Simulation summary

Crystal	Case	Theory	Remark	Spacing between the facing atomic planes of layers 1 and 2 (from the bottom) [Å]	Spacing between the facing atomic planes of layers 2 and 3 (from the bottom) [Å]	Spacing between the facing atomic planes of layers 3 and 4 (from the bottom) [Å]
a 4-layer stack of BN in Ab Bc Ca Ac stacking	sites lettered from the bottom, anions in capitals	rev-vdW-DF2	not checked against measurements	3.272	3.264	3.289